{"compound": "FeVF₆", "space_group": "R-3, #148", "system": "temp. 600 K", "method": "r2SCAN+U", "median free path ℓ of the phonons that carry heat [nm]": 6.1, "median speed of heat-carrying phonons [km s⁻¹]": 3.2, "median relaxation time τ of the heat carriers [ps]": 2.0}
{"compound": "InS", "space_group": "C2/m", "system": "at 300 K", "method": "r2SCAN+rVV10", "median free path ℓ of the phonons that carry heat [nm]": 38, "median speed of heat-carrying phonons [km s⁻¹]": 2.2, "median relaxation time τ of the heat carriers [ps]": 16}
{"compound": "La2Pd2AsPO2", "space_group": "P4mm", "system": "at 600 K", "method": "r2SCAN meta-GGA", "median free path ℓ of the phonons that carry heat [nm]": 5.4, "median speed of heat-carrying phonons [km s⁻¹]": 2.2, "median relaxation time τ of the heat carriers [ps]": 3.2}
{"compound": "Cu₂HgSiTeS₃", "space_group": "Cm, #8", "system": "temp. 300 K", "method": "r2SCAN meta-GGA", "median free path ℓ of the phonons that carry heat [nm]": 10, "median speed of heat-carrying phonons [km s⁻¹]": 1.6, "median relaxation time τ of the heat carriers [ps]": 8.0}